Task: estimate the PET-MAD, on structures that it relaxed and DFT didn't result for the (100) face of CoGa2 [P4/mmm] (remark: on (100), nearest to Co).
Answer: MLIP activation barrier Ea for dissociation of adsorbed H2 at MLIP-optimized geometries 0.02 eV, ETS for H2 dissociation (relaxed and evaluated with an ML potential) -0.09 eV and E_ads(dissociated H2, adjacent fragments, MLIP//MLIP) -0.41 eV